First-principles data

TiFeNiPt (space group Pmmm, orthorhombic) was studied in r²SCAN, where its field gradient Vzz (Ti) equals -1.02 ×10²¹ V/m², its field gradient's asymmetry (Ti) equals 0.32, its quadrupole coupling size (Ti) equals 6.12 MHz, its highest NQR line (Ti) equals 1.30 MHz, its field gradient Vzz (Fe) equals 3.93 ×10²¹ V/m² and its field gradient's asymmetry (Fe) equals 0.61.